Mg(AsF6)2 [P-4m2] was studied in HSE06+D3, where its heat of formation equals -2.36 eV per atom.
Ca3CrN4 [Pmn2_1] was studied in HSE, where its heat of formation equals -0.77 eV per atom.
AlN [Fm-3m] (non-spin-polarized) was studied in r²SCAN, where its heat of formation equals -1.46 eV per atom. Experimentally, AlN (P63mc) has a formation enthalpy of -322 kJ/mol.
Within r²SCAN+rVV10, Zr2CTe [P63/mmc] is found to have a heat of formation of -1.08 eV per atom.
La4Al3O10 [I4/mmm] was studied in r²SCAN+rVV10, where its heat of formation equals -3.60 eV per atom.
Within r²SCAN+U, Ba2NpMoO6 [I4/m] is found to have a heat of formation of -3.09 eV per atom.
Sr2NbMoO6 [C2/m] was studied in r²SCAN+U, where its heat of formation equals -3.03 eV per atom.
Rb2Sn3Br8 [C2/m] was studied in r²SCAN+rVV10, where its heat of formation equals -1.16 eV per atom.
Tl2SnO3 [Pnma] was studied in r²SCAN, where its heat of formation equals -1.29 eV per atom.
Ca3Rh2Bi3 [Cmcm] was studied in r²SCAN, where its heat of formation equals -0.71 eV per atom.
Within r²SCANh, Mg16TiSn7Ge8P32 [I-4] is found to have a heat of formation of -0.43 eV per atom.
MgSnF6 [R-3] was studied in r²SCAN, where its heat of formation equals -3.17 eV per atom.
Within r²SCAN, Pt7In [Fm-3m] is found to have a heat of formation of -0.21 eV per atom.
Within r²SCAN, LaAl3O6 [C2/c] is found to have a heat of formation of -3.38 eV per atom.
Within r²SCAN, B2 OsSi is found to have a heat of formation of -0.35 eV per atom. In the lab, OsSi (P213) shows a formation enthalpy of -65.2 kJ/mol, or -0.338 eV/atom (298 K).
Within r²SCAN+rVV10, Ca3C3Cl2 [Cmcm] is found to have a heat of formation of -1.29 eV per atom.
TiNb4S8 [P63/mmc] was studied in r²SCAN, where its heat of formation equals -1.43 eV per atom.
Ba2PdCu [R3m] was studied in r²SCAN+rVV10, where its heat of formation equals -0.30 eV per atom.
Ba5Al2Sb6 [Pbam] was studied in r²SCAN+rVV10, where its heat of formation equals -1.02 eV per atom.
Au8VO4(AsO4)7 [C2] was studied in r²SCAN, where its heat of formation equals -0.88 eV per atom.
SrW5B18 [P3m1] was studied in r²SCAN, where its heat of formation equals -0.05 eV per atom.
Within LDA, Sc2CoCuSn2 [Pmc21] is found to have a heat of formation of -0.56 eV per atom.
GaGeO3 [C2/c] was studied in HSE, where its heat of formation equals -1.51 eV per atom.
YScSe2 [R-3m] was studied in r²SCAN+rVV10, where its heat of formation equals -1.93 eV per atom.
Within r²SCAN, ScOsP [Ima2] is found to have a heat of formation of -1.09 eV per atom.
Li4Sc2O5 [R3m] was studied in r²SCAN, where its heat of formation equals -2.82 eV per atom.
Within r²SCAN, Zn4BeS5 [I-4] is found to have a heat of formation of -1.02 eV per atom.
La5Ge3 [P6_3/mcm] was studied in r²SCAN, where its heat of formation equals -0.82 eV per atom.
Within r²SCAN, Mg2C3 [C2/m] is found to have a heat of formation of 0.11 eV per atom. As measured, Mg2C3 (Pnnm) has a formation enthalpy of 79.5 kJ/mol, or 0.165 eV/atom (298 K).
Within r²SCAN+rVV10, CsDyW2O8 [C2/c] is found to have a heat of formation of -2.82 eV per atom.
Within r²SCAN, YNbRu2 [P4/mmm] is found to have a heat of formation of -0.38 eV per atom.
Within r²SCAN+rVV10, AgCuHgSnTe4 [I-4] is found to have a heat of formation of -0.15 eV per atom.